DFT results

α-cristobalite SiO2(101) slab terminated by 4.9 single Si–OH groups per nm² of surface, etch step (*O)3Si(CH3) + CF3(g) → (*O)3Si(CH2•) + CHF3(g) (CF3• taking H), 1.63 nm² cell by transition-state theory on RPBE//r2SCAN+rVV10 (remark: r2SCAN+rVV10 missed its lab check on barriers; a barrierless path may exist; semilocal DFT tends to lower or remove radicals' barriers) => base-10 logarithm of the reaction rate in s⁻¹ per unoccupied site, starting from the gaseous reactant at 1 Torr and 25 °C -7.4, base-10 logarithm of the reaction rate in s⁻¹ per unoccupied site, starting from the gaseous reactant at 1 Torr and 250 °C -3.4, base-10 logarithm of the reaction rate in s⁻¹ per unoccupied site, starting from the gaseous reactant at 1 Torr and 600 °C -1.0